According to HSE06, In4Ga2As3PSb2 [P1] has an orientationally averaged effective hole mass (harmonic average) of 0.075 m_e and a mixing energy relative to In2GaAs2Sb and In2GaP2Sb in the Cm structure of -1.798 meV/atom.